Computed values

Hf3Si2 in P4/mbm by optB86b-vdW -> D(E) averaged from about 0.4 eV below to about 0.4 eV above EF 0.669 states/eV per atom
Hf3Co2Ga4 in P3, neutral Hf-on-Ga antisite (12-fold site), 27-atom cell by BEEF-vdW -> D(E) averaged from about 0.4 eV below to about 0.4 eV above EF 0.507 states/eV per atom
SrAg2GeS4 in I222, (001) slab, 11.4 Å film by mBEEF (remark: doubtful: it includes the strain energy of another functional's geometry) -> surface energy per unit area 0.3 J/m2
intermetallic TiTaAl in P63/mmc, (10-10) slab, 15.8 Å film by HSE12 -> computed energy band gap 0.0 eV
NbWCo6 in P-6m2, neutral Co vacancy (site 2 of 2), 24-atom cell by BEEF-vdW (remark: doubtful) -> total spin moment per cell 4.968 Bohr magnetons
intermetallic Pd2AuAg2In2 in C2/m by DFT-HSE06 -> computed energy band gap 0.0 eV
Au5Ag2Al in Pbam, (100) surface, 8.4 Å film by DFT-r2SCAN -> electron work function 4.6 eV
ordered Mg0.4Cd0.6S in R-3m, Al(Cd) center (site 2 of 2), 1 in 9 by DFT-r2SCAN -> cell parameter a 3.781 Å, cell parameter along the c axis 46.19 Å, mean dopant-site bond length (CN = 6) 2.500 Å, ΔV_atom/V_atom -0.973 %
ZrSn4S7Se3 in P3m1, P(Se) center (site 1 of 3), 1 in 9 by DFT-r2SCAN (remark: doubtful: it includes the strain energy of another functional's geometry) -> energy of substitution 2.1 eV
TiHf2TaSe8 in P2/m, Sb substituting for Se (site 2 of 4), 1 in 16 by HSE06+D3(BJ) (remark: doubtful: it includes the strain energy of another functional's geometry) -> energy of substitution 1.7 eV
intermetallic MgRuGa, film with its surfaces parallel to the (110) planes, about 14 Å thick, with In for the outermost Ga by DFT-PBEsol -> D(E) averaged from about 0.2 eV below to about 0.2 eV above EF 0.645 states/eV per atom
MgRhZn, (001) film, about 14 Å thick (on the ordered crystal's own axes) by DFT-HSE06 -> electron work function 3.8 eV
La2Pd4GeAs3 in P-4m2, As(i) (q = 0) center, 30-atom cell, from the pure elements by MACE-MPA-0 (machine-learned potential) -> formation energy E_f 2.0 eV
In2AlGaS3Se, two-dimensional crystal by TPSS -> me* 0.27 m_e
BaScP2O8 in P-3m1 by DFT-PBEsol -> D(E) averaged from about 0.4 eV below to about 0.4 eV above EF 0.659 states/eV per atom
intermetallic Nb2Cu4AlGa in P4/mmm by DFT-HSE06 -> D(E) averaged from about 0.4 eV below to about 0.4 eV above EF 0.371 states/eV per atom
intermetallic WRu2 in I41/amd by MACE-MPA-0 (machine-learned potential) -> c44 132.9 GPa, polycrystalline Poisson's ratio ν (Hill average) 0.314, isotropic aggregate VP 5.831 km/s, transverse sound velocity vt of the polycrystalline aggregate 3.034 km/s, Debye temperature (elastic) 412.3 K
intermetallic Mo2Ru4CuAl in R-3m, Mo(Ru) (q = 0) center (8-fold site), 32-atom cell, from the pure elements by DFT (LDA) (remark: doubtful: it includes the strain energy of another functional's geometry) -> formation energy E_f 0.6 eV
Ni2Si in Pmmn, (010) surface, 3.8 Å film by DFT-HSE06 -> D(E) averaged from about 0.2 eV below to about 0.2 eV above EF 0.480 states/eV per atom
magnesium vanadium oxide MgVO3 in Cmcm, Zn(V) center, 25% Zn by DFT-HSE06 (remark: doubtful) -> computed largest gap near EF 2.506 eV
intermetallic LaTi2Ga4, film with its surfaces parallel to the (100) planes, about 14 Å thick (on the ordered crystal's own axes), with Zn for the outermost Ga by DFT-r2SCAN -> D(E) averaged from about 0.2 eV below to about 0.2 eV above EF 1.079 states/eV per atom
Sc5SiSe2S2 in C2/m by DFT-HSE06 -> ΔHf -1.7 eV per atom
zirconium tantalum aluminum carbide Zr3Ta2AlC2 in P3m1, (11-20) slab, 6.3 Å film by DFT-HSE06 -> computed energy band gap 0.0 eV
tantalum telluride Ta5Te2 in I4/mmm by r2SCAN+D3(BJ)-ATM -> D(E) averaged from about 0.2 eV below to about 0.2 eV above EF 0.612 states/eV per atom
Sr2PbSnO in P4/mmm by DFT-r2SCAN -> density 6.492 g/cc, mean nearest-neighbour distance 2.756 Å, cell parameter a 5.083 Å, cell parameter along the c axis 5.120 Å, average distance from Sr to its 2 nearest neighbors 2.541 Å, average distance from Pb to its 2 nearest neighbors 2.560 Å
erbium palladium silicide ErPd2Si2 in I4/mmm by DFT-PBEsol -> ΔHf -1.0 eV per atom
Cr3Mo3Ge2 in R32 by OFR2 -> D(E) averaged from about 0.4 eV below to about 0.4 eV above EF 0.691 states/eV per atom
Mg2SeI2 in R-3m, two-dimensional crystal, 3 layers by rev-vdW-DF2 -> E_vac − E_CBM 3.7 eV
intermetallic SrCa2Zn3 in P4/mmm, (101) slab, 10.5 Å film by DFT-PBEsol -> electron work function 3.0 eV
barium copper phosphide BaCu4P2 in C2/m, Se(P) center, 1 in 10 by DFT-PBEsol -> D(E) averaged from about 0.4 eV below to about 0.4 eV above EF 0.345 states/eV per atom
TaW3S2Se6 in P3m1 by r2SCAN+D3(BJ) -> D(E) averaged from about 0.4 eV below to about 0.4 eV above EF 0.190 states/eV per atom
Cs3IrF6 in C2/m, (010) surface, 6.4 Å film by HSEsol+SOC -> computed energy band gap 2.8 eV